Simulation summary

When β-ZrSi (Cmcm) (-3% uniaxial strain along [001], other dimensions held) is calculated with DFT (LDA), the density of states within about 0.2 eV of the Fermi level is 0.266 states/eV per atom and the mean Fermi velocity is 5.148 10⁵ m/s.
We ran MACE-MPA-0 (machine-learned potential) on InPbCsBr5Cl (#1) (at 3 GPa) and found that its volume is 31 Å³ per atom.
When Co3WSi5 (#119) is calculated with DFT-r2SCAN, the bulk modulus is 207 GPa.
We ran DFT-r2SCAN on EuCl3 (P63/m) and found that its density of states within about 0.2 eV of the Fermi level is 1.569 states/eV per atom, its spin polarisation near the Fermi level is 99.16 % and its largest spin moment on one atom is 6.066 μB.